- ZnSnSbBi, (11-20) film, about 9 Å thick (on the ordered crystal's own axes): DFT (PBEsol) density of states N(E) averaged over approximately EF ± 0.2 eV 0.146 states/eV per atom
- SrAuAs (P63/mmc), (11-20) surface, 8.9 Å film: HISS IP 4.13 eV
- cubic SrRhAs (P2_13, No. 198), (001) surface plane, film thickness 13.0 Å: HISS electron work function 3.46 eV
- tetragonal LaMn12 (I4/mmm, No. 139): r2SCAN meta-GGA (remark: doubtful) density of states N(E) averaged over approximately EF ± 0.4 eV 0.832 states/eV per atom, spin polarisation of the electronic states near the Fermi level -3.66 %, maximum spin magnetic moment on a single atom 2.482 μB
- tetragonal FeWO4Cl (P4/nmm, No. 129), ultrathin sheet, 2-layer: vdW-DF-cx (remark: not the ground state) calculated bandgap energy 0.66 eV
- monoclinic Ag3Al5 (Cm, No. 8), (010) surface plane, film thickness 7.3 Å: DFT-LDA electron work function 4.34 eV
- triclinic Ba2CaB2Se5S (P1, No. 1): r²SCAN-L (remark: doubtful: it includes the strain energy of another functional's geometry) enthalpy of formation -1.35 eV/atom
- tetragonal Mo2RhNi (I4/mmm, No. 139), (100) surface plane, film thickness 7.5 Å: DFT-LDA density of states N(E) averaged over approximately EF ± 0.2 eV 0.986 states/eV per atom
- orthorhombic ordered NiGe0.25Si0.75 (Pmn2_1, No. 31), (100) surface plane, film thickness 8.3 Å: r2SCAN meta-GGA density of states N(E) averaged over approximately EF ± 0.2 eV 0.392 states/eV per atom
- hexagonal Y3RhPd2Sn3 (P-62m, No. 189): DFT (PBEsol) (remark: without LO-TO splitting) highest optical phonon frequency at Γ 198 cm⁻¹
- tetragonal SrIrCoB2 (I-4m2, No. 119): BEEF-vdW density of states N(E) averaged over approximately EF ± 0.2 eV 0.215 states/eV per atom
- orthorhombic indium tantalate (Cmmm, No. 65), (100) surface plane, film thickness 10.1 Å: HSE06 hybrid DFT E_vac − E_CBM 6.08 eV
- TaTe2Br2 (C2/m): DFT (PBEsol) Debye temperature ΘD from the average sound velocity 163.2 K
- GaBAs2 (P3m1), (11-20) surface, 7.3 Å film: DFT (PBEsol) E_vac − E_CBM 4.23 eV
- MoPtPd (Imm2), (010) surface, 9.8 Å film: EAM (force field) surface energy 1.93 J m-2
- alpha-cristobalite germanium dioxide (P4_12_12, No. 92): DFT (PBEsol) electron effective mass m* 0.45 m_e